Calculated properties

clean (0001) surface of ruthenium, reaction Ti(NMe2)4 → C8H23N4Ti* + H* (by C-H scission; Ti(NMe2)4 = tetrakis(dimethylamido)titanium) at a full inhibitor layer of (dimethylamino)trimethylsilane (bound by SiMe3(NMe2) → SiC5H14N* + ½ H2; 1.9 per nm²), 1.57 nm² cell, gas at 10 Pa; transition-state theory on rev-vdW-DF2//r2SCAN+rVV10 (remark: not checked against measurements; the inhibitors move aside, over an unknown barrier; with estimated vibrations); activation energy of the reaction from the adsorbed state, from the local Arrhenius slope at 250 °C: 1.29 eV; log10[k(250 °C)/s⁻¹] for the adsorbed precursor state reacting: -4.3; log10 of the reverse rate constant in s⁻¹ at 250 °C: 8.0; log10 of the reaction probability at 250 °C: -18.6
amorphous Al₂O₃ with 7.2×10¹⁴ OH/cm², reaction OH* + iPrOH → OiPr* + H2O (iPrOH = isopropanol), 1.11 nm² cell, gas at 10 Pa; transition-state theory on rev-vdW-DF2//r2SCAN+rVV10 (remark: this method missed its lab check on sticking probabilities; one patch of a glass that a learned potential made; the slab has a lower form); activation energy of the reaction from the adsorbed state, from the local Arrhenius slope at 250 °C: 0.86 eV; log10[k(250 °C)/s⁻¹] for the adsorbed precursor state reacting: 3.9; log10 of the reverse rate constant in s⁻¹ at 250 °C: 7.9; log10 of the reaction probability at 250 °C: -3.8
amorphous Si₃N₄ with 4.3×10¹⁴ cm⁻² NH₂ and 4.3×10¹⁴ cm⁻² NH, reaction [C5H7O2]* + HfI4 → I* + [C5H7O2]HfI3 at a full inhibitor layer of acetylacetone (enol) (bound by Hacac + NH2* → C5H7O2* + NH3; 3.4 per nm²), 1.16 nm² cell, gas at 10 Pa; transition-state theory on HSE06-D3(BJ)//r2SCAN+rVV10 (remark: not checked against measurements; a higher saddle may lie on the way; its edge-sharing tetrahedra may be unusually reactive; one patch of a glass that a learned potential made; the slab has a lower form; with estimated vibrations); activation energy of the reaction from the adsorbed state, from the local Arrhenius slope at 250 °C: 4.00 eV; log10[k(250 °C)/s⁻¹] for the adsorbed precursor state reacting: -25.5; log10 of the reverse rate constant in s⁻¹ at 250 °C: -18.7; log10 of the reaction probability at 250 °C: -29.4
methyl-functionalized amorphous SiO₂ (model of SiOCH) with 2.8 Si-CH₃/nm² and 1.4 OH/nm², reaction O-H* + Ru(PhEt)(Et-chd) → O-Ru(PhEt)(Et-chd·H)* (Ru(PhEt)(Et-chd) = (1-ethyl-1,4-cyclohexadiene)(ethylbenzene)ruthenium) at a full inhibitor layer of butylphosphonic acid (bound by BuPO3H2 + OH* → PC4H10O3* + H2O; 0.7 per nm²), 1.45 nm² cell, gas at 10 Pa; transition-state theory on optB88-vdW//r2SCAN+rVV10 (remark: not checked against measurements; one patch of a glass that a learned potential made; the slab may have a lower form; with estimated vibrations); activation energy of the reaction from the adsorbed state, from the local Arrhenius slope at 250 °C: 1.75 eV; log10[k(250 °C)/s⁻¹] for the adsorbed precursor state reacting: -4.2; log10 of the reverse rate constant in s⁻¹ at 250 °C: 5.4; log10 of the gross forward rate per site in s⁻¹ at 250 °C, not corrected for the reverse reaction: -8.6
clean TiN(100) surface, reaction Ta(NMe2)5 → Ta(NMe2)4* + NMe2* (Ta(NMe2)5 = pentakis(dimethylamido)tantalum), 1.16 nm² cell, gas at 10 Pa; transition-state theory on r2SCAN+rVV10 (remark: this method missed its lab check on sticking probabilities; crowded by its periodic images); activation energy of the reaction from the adsorbed state, from the local Arrhenius slope at 250 °C: 1.26 eV; log10(ν / s⁻¹) of the reaction out of the adsorbed state at 250 °C: 14.9; log10[k(250 °C)/s⁻¹] for the adsorbed precursor state reacting: 2.8; log10 of the reverse rate constant in s⁻¹ at 250 °C: 2.9; log10 of the gross forward rate per site in s⁻¹ at 250 °C, not corrected for the reverse reaction: 1.1
amorphous HfO₂ with 6.7×10¹⁴ OH/cm², reaction O-H* + HfCl4 → O-HfCl3* + HCl at a full inhibitor layer of 2,2,6,6-tetramethyl-3,5-heptanedione (enol) (bound by Hthd + OH* → C11H19O2* + H2O; 1.7 per nm²), less one molecule per cell,, 1.19 nm² cell, gas at 10 Pa; transition-state theory on HSE06-D3(BJ)//r2SCAN+rVV10 (remark: not checked against measurements; an unconfirmed saddle; one patch of a glass that a learned potential made; with estimated vibrations); activation energy of the reaction from the adsorbed state, from the local Arrhenius slope at 250 °C: 0.83 eV; log10[k(250 °C)/s⁻¹] for the adsorbed precursor state reacting: 5.2; log10 of the reaction probability at 250 °C: 0.0
bare W(110), reaction MoF6 → MoF5* + F* at a full inhibitor layer of pyridine (bound by pyridine → C5H4N* + ½ H2; 4.7 per nm²), 1.48 nm² cell, gas at 10 Pa; transition-state theory on r2SCAN+rVV10 (remark: not checked against measurements; each molecule is taken to wait as the bound ion; from a constrained structure, not a true saddle; other bonds change too; the adsorbed precursor is ionized, so this holds only at about one per cell; the inhibitors move aside, over an unknown barrier; the top may be a constrained point on the way into the layer; with estimated vibrations); activation energy of the reaction from the adsorbed state, from the local Arrhenius slope at 400 °C: 1.43 eV; log10(ν / s⁻¹) of the reaction out of the adsorbed state at 400 °C: 12.2; log10[k(400 °C)/s⁻¹] for the adsorbed precursor state reacting: 1.5; log10 of the gross forward rate per site in s⁻¹ at 400 °C, not corrected for the reverse reaction: 1.5